Simulation summary

Formula & Space group & Case & Theory & Remark & Result \\
\hline
2H-tungsten(IV) selenide & - & H_{i}-H_{i} pair, 2H polytype, at the measured lattice, charge 0, atom: W with 6 Se at 2.50 to 2.53 Å, 4.9 Å from the defect & PBEsol ΔSCF on r2SCAN geometries & such values missed their lab check, which had only other elements & ΔBE(W 4f) vs. defect-free bulk -0.03 eV \\
indium monoarsenide & F-43m, cubic & 90° Shockley partial dislocation, Burgers vector 1/6⟨112⟩, line along ⟨110⟩, glide plane (111), core structure: glide set, with the single-period reconstruction, dipole array with cores 21 Å apart & r2SCAN & the same calculation in HSE06 missed its lab check; a filled level lies in the conduction band, which a lone core would probably empty & highest occupied electronic state of the two cores, referenced to the bulk valence band edge (bulk E_g = 0.08 eV) 0.32 eV; E_LUMO − E_VBM(bulk), lowest over both cores (bulk E_g = 0.08 eV) 0.43 eV \\